formula; symmetry; functional; remark; enthalpy of mixing ΔH_mix from the Fm-3m end members Mg2C and Cd2C [meV/atom]
cubic MgCd7C4; P-43m; MACE-MPA-0 (machine-learned potential); doubtful: the cell and its end members may not have kept one structure; -4.083